DFT results

We ran scalar-relativistic r2SCAN on an isolated S⁰–Ru⁰ atom pair (lowest electronic state found, classical scattering, repulsive part of the potential, vs. center-of-mass energy) (remark: not checked against measurements) and found that its momentum-transfer cross section at 100 eV is 3.64 Å², its momentum-transfer cross section at 300 eV is 2.32 Å², its momentum-transfer cross section at 1000 eV is 1.20 Å² and its momentum-transfer cross section at 3000 eV is 0.581 Å².

When an isolated Nb⁰–Os⁰ atom pair (lowest electronic state found, classical scattering, repulsive part of the potential, vs. center-of-mass energy) is calculated with scalar-relativistic PBE0 (remark: not checked against measurements), the momentum-transfer cross section at 100 eV is 4.68 Å², the momentum-transfer cross section at 300 eV is 3.23 Å², the momentum-transfer cross section at 1000 eV is 1.93 Å² and the momentum-transfer cross section at 3000 eV is 1.08 Å².